Within r2SCAN+rVV10 + transition-state theory with a kT/h prefactor, an undercoordinated Si atom with three C neighbours near the interface of 4H-SiC/SiO2 on the polar faces of the 4H-SiC (0.8 Å into the 4H-SiC from interface 1, the Si face, (0001), of 4H-SiC against SiO2, total charge 0, reaction: Si-H + H′2 → Si-H′ + HH′) (remark: one path at one site in one model; an end point may not be fully relaxed; the reactants have a lower arrangement; the same calculation in HSE06 missed its lab check) is found to have a log10 of the zero-point-corrected forward rate per second (at 125 °C) of -19.7 and a log10 of the zero-point-corrected forward rate per second (at 400 °C) of -6.2.
a Si3≡Si• dangling bond near the Al2O3/Si(001) interface (0.5 Å into the Si from interface 2, the lower (001) face of Si against Al2O3, total charge 0, reaction: Si-H + H2O → Si-OH + H2) was studied in r2SCAN+rVV10 + transition-state theory with a kT/h prefactor (remark: one path at one site in one model; the reactants have a lower arrangement; not checked against measurements), where its log10 of the zero-point-corrected forward rate per second (at 125 °C) equals -7.0 and its log10 of the zero-point-corrected forward rate per second (at 400 °C) equals 1.4.
an O dangling bond on an O with a single Al neighbor near the interface of amorphous Al2O3 on single-layer WSe2 (1.1 Å into the amorphous Al2O3 from interface 2, total charge 0, reaction: O-H → bare O + H on a nearby anion) was studied in r2SCAN+rVV10 + transition-state theory with a kT/h prefactor (remark: one path at one site in one model; not checked against measurements), where its log10 of the zero-point-corrected forward rate per second (at 125 °C) equals 2.5 and its log10 of the zero-point-corrected forward rate per second (at 400 °C) equals 7.0.
Within r2SCAN + transition-state theory with a kT/h prefactor, a Si dangling bond (backed by two Si and one Ge) near the interface of HfO2/SiO2 on Si0.75Ge0.25(001) strained to Si (0.4 Å into the Si0.75Ge0.25 from interface 1, the upper (001) face of Si0.75Ge0.25 against SiO2, total charge 0, reaction: Si-H + H2O → Si-OH + H2) (remark: one path at one site in one model; more than one step, with one saddle converged; not checked against measurements) is found to have a log10 of the zero-point-corrected forward rate per second (at 125 °C) of -22.6 and a log10 of the zero-point-corrected forward rate per second (at 400 °C) of -7.9.
Within HSE06 + transition-state theory with a kT/h prefactor, a regular (non-defect) O atom near the Si4O5N2-on-Si(001) interface (0.6 Å into the Si from interface 2, total charge +1, reaction: H in a bond of the channel → H on the interface's O) (remark: one path at one site in one model; an end point may not be fully relaxed; more than one step, with one saddle converged; the reactants have a lower arrangement; not checked against measurements) is found to have a log10 of the zero-point-corrected forward rate per second (at 125 °C) of -6.6 and a log10 of the zero-point-corrected forward rate per second (at 400 °C) of 1.6.
a Ge dangling bond (backed by two Si and one Ge) near the interface of SiO2 on relaxed Si0.5Ge0.5(001) (0.5 Å into the Si0.5Ge0.5 from interface 2, total charge +1, reaction: Ge-H + H on an anion → bare Ge + H2) was studied in HISS + transition-state theory with a kT/h prefactor (remark: one path at one site in one model; the same calculation in HSE06 missed its lab check), where its log10 of the zero-point-corrected forward rate per second (at 125 °C) equals 5.1, its log10 of the zero-point-corrected forward rate per second (at 400 °C) equals 8.5, its log10 of the zero-point-corrected reverse rate per second (at 125 °C) equals 7.9 and its log10 of the zero-point-corrected reverse rate per second (at 400 °C) equals 10.2.
vacant O site near the junction of SiO2 with the (001) surface of Si (0.1 Å into the Si from interface 1, total charge 0, reaction: Si-Si + HCl → Si-Cl + H-Si) was studied in r2SCAN + transition-state theory with a kT/h prefactor (remark: one path at one site in one model; not checked against measurements), where its log10 of the zero-point-corrected forward rate per second (at 125 °C) equals 0.2, its log10 of the zero-point-corrected forward rate per second (at 400 °C) equals 5.6, its log10 of the zero-point-corrected reverse rate per second (at 125 °C) equals 4.4 and its log10 of the zero-point-corrected reverse rate per second (at 400 °C) equals 8.1.
a Ge•(Si₂Ge) dangling bond near the relaxed Si0.25Ge0.75(001)/SiO2 boundary (0.9 Å into the Si0.25Ge0.75 from interface 1, total charge 0, reaction: Ge-H + H′2 → Ge-H′ + HH′) was studied in HSE06 + transition-state theory with a kT/h prefactor (remark: one path at one site in one model; this method missed its lab check), where its log10 of the zero-point-corrected forward rate per second (at 125 °C) equals -24.7 and its log10 of the zero-point-corrected forward rate per second (at 400 °C) equals -9.1.